Simulation summary

At the ωB97M-V/SMD//B3LYP-D4 level, the aqueous cleavage of the Ge-Ge bond of GeH2(OH)-GeH3 (a cluster model of germanium) by F⁻ (3 further explicit waters, etchant at 1 mol/L, associative path) (remark: this method missed its lab check; no saddle was found, so a constrained structure stands in for it) shows a ΔG of TS1 for Ge-F bond formation at 25 °C with respect to the separate reactants of 99.6 kJ/mol.
According to rev-vdW-DF2, the C(CF₃)CHC(CF₃)OSiHO ring adsorbed on Ir(111) has a sum of net atomic Bader charges over the adsorbate of 0.21 e, an adsorption-induced work function shift Δφ for a surface area of 1.61 nm² per adsorbate of 0.09 eV and a wavenumber of the stiffest harmonic adsorbate mode of 3003 1/cm.
According to transition-state theory on RPBE//r²SCAN+rVV10, the reaction O-H* + MoO2Cl2 → O-MoO2Cl* + HCl (first ligand exchange) on AlN(101̄0) surface terminated by one OH per top-layer Al and one H per top-layer N (0.93 nm² cell) (remark: r2SCAN+rVV10 missed its lab check on barriers; the products lie above the transition state) has a log10 of the gas-surface reaction rate in s⁻¹ per free site at a reactant gas pressure of 1 Torr and 300 °C of -6.5 and a log10 of the gas-surface reaction rate in s⁻¹ per free site at a reactant gas pressure of 1 Torr and 400 °C of -5.5.
At the B3LYP-D4/C-PCM with no outer waters level, aqueous [CeF4(H2O)2]⁻ (distorted octahedral, doublet) shows an internuclear distance between the most positively charged H and the O bonded to it of 0.970 Å, a ZPE correction of 134.6 kJ/mol and a coordination number of the Ce center of 6.
At the r²SCAN+rVV10 level, the clean Ti-terminated TiN(111) surface with an adsorbed Mo_4 cluster (lowest form found, unreacted with the surface) (remark: this method missed its lab check; the program warned about an electronic state; the slab's magnetism may be an artefact) shows an energy gain per atom on clustering of isolated adatoms (positive if clustering is favorable) of 0.94 eV, an energy required to detach a single atom from the cluster onto the bare surface as an isolated adatom of 1.44 eV, a formation energy per metal atom (reference: bulk metal) of 1.07 eV, an average energy per atom needed to remove all atoms of the cluster from the surface to vacuum as free atoms of 4.92 eV and an energy to split into supported clusters of 2 and 2 atoms of 0.90 eV.
At the LAK ΔSCF on r²SCAN geometries level, an O atom (of a hydroxyl; neighbours Zn at 2.11 Å (which has 4 O), In at 2.26 Å (6 O), In at 2.28 Å (5 O); H at 0.977 Å; 0.98 Å from the defect) at interstitial H (charge +1; as a hydroxyl; nearest metals In at 2.6 Å, In at 2.7 Å, Zn at 2.9 Å, In at 2.9 Å and In at 3.1 Å) in amorphous indium gallium zinc oxide with an atomic ratio of In:Ga:Zn = 3:1:1 (remark: a learned potential made the glass; without the cell's charged background, about 0.2 eV higher per unit of positive charge) shows a ΔEB(O 1s) with respect to the pristine-film O average of 1.89 eV.
According to LC-ωPBE-D3(BJ)/SMD//B3LYP-D4, the aqueous cleavage of the Si-O bond of Si(OH)2F-OSi(OH)3 (a cluster model of SiO2) by OH⁻ (1 further explicit water, etchant at 1 mol/L, associative path) (remark: this method missed its lab check; with so few waters the separated reactants lie too high, so the etchant seems too reactive) has a G_rel of the reactant complex (RC) at 25 °C, with the infinitely separated reactants set to zero of -59.2 kJ/mol, a Gibbs energy of activation for TS1 measured from the separated reactants (Si-O formation and H transfer, 25 °C) of -19.2 kJ/mol, a free energy ΔG of the reaction intermediate referenced to infinitely separated reactants (adduct, 25 °C) of -58.6 kJ/mol, a ΔG‡(TS2) with respect to the separated reactants for Si–O bond scission at 25 °C of -18.4 kJ/mol and a ΔG of the product complex vs. separated reactants (25 °C) of -43.9 kJ/mol.
According to HSE06 hybrid DFT, interstitial hydrogen near the interface between HfO₂ and Si(001) (3.7 Å into the Si from interface 1, the upper (001) face of Si against HfO2, bonded to 2 Si at charge +1, bonded to 1 Si at charge -1) (remark: one site in one model; its depth differs with its charge; this method missed its lab check) has a disproportionation energy U_eff for 2 D^q → D^(q+1) + D^(q−1), q = 0 of -0.03 eV.
According to r²SCAN-D4//ωB97X-D3(BJ), the gas-phase ion-pair formation e⁻ + Y(MeCp)3 → Y(MeCp)2⁺ + MeCp⁻ + e⁻ (remark: not checked against measurements) has a thermochemical reaction threshold ΔE(0 K) of 6.92 eV.
At the RPBE on rescaled rev-vdW-DF2 geometries level, one F dopant at a first-layer W lattice site of the W(110) slab (F relaxes off the site) (remark: the same calculation in rev-vdW-DF2 missed its lab check on pure metals; metastable, as the impurity lies lower away from the site) shows a formation energy of substitutional F on the W site relative to HF(g) − 1/2 H₂(g) and W(s) of 0.39 eV and a ΔE_seg (this site minus the equivalent site at 4.4 Å depth) of -4.65 eV.
According to r2SCAN meta-GGA, vacancy-mediated migration of Al in NiSi (Pnma) (on Si's site, paired with a vacancy of Si, axes b < a < c) (remark: not checked against measurements) has a binding energy of the solute–vacancy pair (positive values mean binding) of -0.06 eV.
At the HSE06 hybrid DFT level, an Al–As defect pair (Al_C–As_C) in cubic diamond (C) (in its lowest form at each charge) (remark: the pair may not be bound) shows a (+2/+1) charge transition level above the VBM at -1.5% hydrostatic volume change of 0.579 eV, a (+2/+1) charge transition level above the VBM at +1.5% hydrostatic volume change of 0.462 eV, a charge transition level ε(+2/+1) relative to the VBM at -2% biaxial strain in the (001) plane, most favorable defect orientation of 0.516 eV, a charge transition level ε(+2/+1) relative to the VBM at +2% biaxial strain in the (001) plane, most favorable defect orientation of 0.133 eV, a (+2/+1) charge transition level above the VBM at -1% strain under uniaxial stress along [110], most favorable defect orientation of 0.540 eV and a (+2/+1) charge transition level above the VBM at +1% strain under uniaxial stress along [110], most favorable defect orientation of 0.456 eV.
At the r²SCAN+rVV10 level, H₂S on clean NiAl(110) (coverage 1.08 per nm², intact) shows an energy cost of deforming the surface to its adsorbed geometry of 0.23 eV, a deformation energy of the adsorbate of 0.00 eV, an interaction energy of the deformed adsorbate and surface of -0.69 eV, an Ec^nl contribution to E_ads of -0.18 eV, an adsorption-induced change in zero-point energy of 0.07 eV and a maximum adsorbate vibrational wavenumber (harmonic approximation) of 2584 1/cm.
At the GGA-PBEsol level, randomly placed Si atoms on Ta sites in TaN (P-6m2) (5.9 per 100 lattice sites, or 12% of the Ta sites) shows a crystallographic density Dx of 13.9 g/cm³ and a volume change relative to the perfect crystal with the same number of lattice sites (uncertainty at least 0.5 percentage points) of -0.3 %.
At the PBE0-D3(BJ)//ωB97X-D3(BJ) level, gaseous FeCpEt(CO) (name: carbonyl(cyclopentadienyl)(ethyl)iron) (remark: not checked against measurements; the double hybrid and the other functionals disagree; a ground state's spin is unsure) shows an adiabatic electron affinity (anion optimises to a rearranged structure) of 1.05 eV.
At the r2SCAN meta-GGA level, an O atom (neighbours Ga at 1.86 Å (which has 4 O), Ga at 1.89 Å (5 O), Ga at 1.89 Å (4 O); H at 2.23 Å; 2.23 Å from the defect) at interstitial H (charge 0; as H on metal; nearest metals Ga at 2.1 Å, Ga at 2.1 Å, Ga at 2.6 Å, Ga at 3.0 Å and Ga at 3.1 Å) in a-InGaO (In:Ga = 1:5) (remark: a learned potential made the glass; this form is never the stable one in HSE06) shows a s-orbital spin population in the atom's PAW sphere of 0.004 electrons and an α minus β p-electron population in the atom's PAW sphere of 0.066 electrons.
At the DD-PBE0 level, interstitial H in amorphous In-Ga-Zn oxide (In:Ga:Zn = 10:1:1) (177-atom sample no. 3, Fermi level at the conduction band minimum, against ½H2) (remark: a learned potential made the glass; the activation energy is too high, to judge by measurements) shows a ΔEf(min) + ΔEm(long-range) for charge state +1 of 0.01 eV.
At the RPBE ΔSCF on r²SCAN+rVV10 geometries level, a Hf atom (bonded to 4 Cl, and to 3 Al of the surface) of intact adsorbed HfCl4 on bare Al(111) (coverage 0.91 per nm²) (remark: not checked against measurements; less sure for a transition metal in a compound) shows a ΔEB(Hf 4f7/2) relative to Hf bound to 4 Cl in HfCl₄(g), with the adsorbate-free work function φ added to the Fermi-referenced EB of -4.18 eV.
According to r²SCAN+rVV10, the etch step (*O)3SiH + HF(g) → (*O)2SiHF + *OH (HF breaking the Si-O back bond) on α-cristobalite SiO2(101) with 4.9 Si-H per nm² (1.63 nm² cell) (remark: charges from the smooth valence density) has a total QTAIM charge of the gas-derived atoms at the transition state of -0.11 e and a sum of the Bader charges of the atoms from the gas phase (products adsorbed) of -0.17 e.
At the HSE06 + Boltzmann transport with a constant mean free path level, B2 ScAg (Pm3̄m) (r2SCAN structure) (remark: the same calculation in r2SCAN missed its lab check) shows an ordinary RH (295 K, B → 0) of 0.554 ×10⁻¹⁰ m³/C.
According to transition-state theory on r²SCAN+rVV10, the reaction O-H* + HfCp(OMe)3 → O-Hf(C5H5)(OMe)2* + MeOH (HfCp(OMe)3 = (cyclopentadienyl)trimethoxohafnium) at a full inhibitor layer of bis(dimethylamino)dimethylsilane (bound by SiMe2(NMe2)2 + H* → SiC4H12N* + C2H7N; 1.7 per nm²), less one molecule per cell, on amorphous HfO₂ surface with an OH density of 6.7 nm⁻² (1.19 nm² cell, gas at 10 Pa) (remark: not checked against measurements; one patch of a glass that a learned potential made; with estimated vibrations) has a log10 of the site-normalised net rate (s⁻¹) at 150 °C, parallel reactions not considered of 4.1, a log10 of the site-normalised net rate (s⁻¹) at 250 °C, parallel reactions not considered of 4.1 and a log10 of the site-normalised net rate (s⁻¹) at 350 °C, parallel reactions not considered of 4.0.
At the rev-vdW-DF2 level, the reaction Ru(C2H5)Cp(CO)2* + H* → Ru(C2H5)(CO)2* + CpH* on Ru(0001) precovered with 10.1 H per nm² (1.59 nm² cell) (remark: this method missed its lab check on clean surfaces' barriers; the layer rearranges into a higher form than its reference, and a lower one may exist; the search may have missed a lower arrangement of the layer; a lower path, on which other bonds change too, may exist; only an estimate, as no saddle converged) shows an activation energy Ea (reference: reactants adsorbed separately) of 2.15 eV.
At the HSE06 on r²SCAN geometries level, an In atom (bonded to 6 O at 2.13 to 2.43 Å) in a-InGaO (In:Ga = 3:1) (defect-free, quenched sample 3) (remark: such values missed their lab check, which had only other elements; a learned potential made the glass) shows a C_Q (e²qQ/h) of ¹¹⁵In of 122 MHz.
According to r²SCAN+rVV10, an N atom (in C3H12HfN3; bonded to 2 C and Hf) of the adsorbed product of the step N-Hf(NH2)(NEtMe)2* + NH3 → N-Hf(NH2)2(NEtMe)* + HNEtMe (earlier: Hf(NEtMe)4 binds at N-H and loses NEtMe as HNEtMe, then NH3 replaces the grafted group's NEtMe with NH2, releasing HNEtMe) on NH₂- and NH-covered beta-phase Si₃N₄(0001) (6.0 and 6.0 per nm², respectively) (coverage 0.67 per nm²) (remark: the product may have lower forms) has a r(N-C) of 1.45 Å, a r(N-Hf) of 2.06 Å and a z coordinate relative to the highest non-hydrogen atom of the slab without adsorbate of 2.4 Å.
At the rev-vdW-DF2 + harmonic transition-state theory level, inward diffusion of H at the Rh(111) surface (the most weakly bound atom of an adsorbed layer of 10.6 H atoms/nm² (6 per cell), with the others left on the surface, from its most stable site on the surface to that up to 2.15 Å deep, no tunneling) (remark: not checked against measurements) shows a base-10 logarithm of the rate constant in s⁻¹ at 200 °C of 3.7, a base-10 logarithm of the rate constant in s⁻¹ at 300 °C of 5.3 and a base-10 logarithm of the rate constant in s⁻¹ at 400 °C of 6.5.
At the scalar-relativistic r²SCAN level, an isolated pair of neutral Te and Bi atoms (lowest electronic state found, spin-unrestricted) shows a ⟨S²⟩ value at R = 0.4 Å of 3.76, a ⟨S²⟩ value at R = 0.45 Å of 0.75, a ⟨S²⟩ value at R = 0.5 Å of 0.75, a ⟨S²⟩ value at R = 0.6 Å of 0.75, a ⟨S²⟩ value at R = 0.7 Å of 0.75 and a ⟨S²⟩ value at R = 0.8 Å of 3.77.
At the r2SCAN meta-GGA level, the γ-line for a rigid shift of 1/6[112̄] on the (111) plane of BN (F4̄3m) (in the glide set, under 2% tensile biaxial strain in the plane) (remark: not checked against measurements) shows an unstable stacking energy, atoms relaxed only perpendicular to the fault plane of 3038 mJ/m², a position of the unstable stacking fault as a fraction of the slip vector (normal relaxation only) of 0.5, a τ_max (relaxed only along the normal) of 65.93 GPa and a generalized stacking fault energy (GSFE) at the end of the slip path, relaxed only normal to the fault plane of 260 mJ/m².
According to r2SCAN meta-GGA, substitutional La_Si in the a-SiO₂-based stack between W(110) electrodes, O excess 1.8 nm⁻² (9.5 Å from the electrode's outer plane at interface 1, in the amorphous SiO2, at a site bonded to 4 O, 8.8×10¹³ per cm²) (remark: one site in one model) has a defect charge state with EF aligned to the electrode Fermi level of -1 e, a Bader electrons gained by the electrode from the defect of -0.39, a Bader charge of the La atom of 2.20 e and a nearest-neighbor distance of the La atom, to O of 2.22 Å.
According to r2SCAN meta-GGA, wurtzite AlN with Si on 12.5% of the cation sites and compensating vacancies on 4.17% of the cation sites (stress-free, one quasi-random Al40Si6N48 cell, single domain) (remark: not checked against measurements) has an elastic stiffness constant C11 of 388 GPa, an elastic stiffness constant C12 of 129 GPa, an elastic stiffness constant C13 of 99 GPa, an elastic stiffness constant C33 of 362 GPa and an elastic stiffness constant C44 of 117 GPa.
At the r2SCAN meta-GGA level, interstitial Ag (Agᵢ) in GaN (in its lowest form at each charge) (remark: not checked against measurements) shows a lowest principal value of the defect elastic dipole, q = +2, Fermi energy at the valence-band maximum (expansion positive) of 24.8 eV, a middle principal elastic dipole moment at charge +2, Fermi level at VBM (sign convention: positive expands the crystal) of 25.5 eV and a largest elastic dipole eigenvalue at charge +2, Fermi energy at the valence-band maximum (positive if the lattice expands) of 26.6 eV.
According to scalar-relativistic r²SCAN, a single gas-phase pair of neutral Mg and Zr atoms (lowest electronic state found) has an energy of the next electron configuration found above the lowest at 2.4 Å separation of 0.46 eV and an energy of the next electron configuration found above the lowest at 2.6 Å separation of 0.29 eV.
At the rev-vdW-DF2 on r²SCAN+rVV10 geometries level, one Mo adatom on free-standing monolayer 1H-MoS₂ with a 21.8° pentagon-heptagon tilt boundary containing S-S bonds (remark: the same calculation in r2SCAN+rVV10 missed its lab check) shows a binding energy at the most stable site, relative to the free atom (positive = bound) of 7.87 eV and an energy at the most stable site relative to an adatom on the pristine sheet of -6.16 eV.